Computed values

DFT-PBE run on In3Al2PSb4 in R3m, #160, in the In3Ga2PSb4 lattice finished: mean nearest-neighbour (NN) spacing = 2.670 Å